Computed values

| Formula | Symmetry | Case | Theory | Remark | K (= Z*_w·ρ, j ∥ jump direction, negative along the electron flow) [micro-ohm cm] |
|---|---|---|---|---|---|
| Ir | #225 | hop of a single Ag impurity into an adjacent Ir vacancy, 2.72 Å hop along (0, 0.5, 0.5) in fractional coordinates | r2SCAN + a wind-force scattering model | this method missed its lab check; the calculated sign isn't robust; its sign is often wrong in transition metals | 0.000 |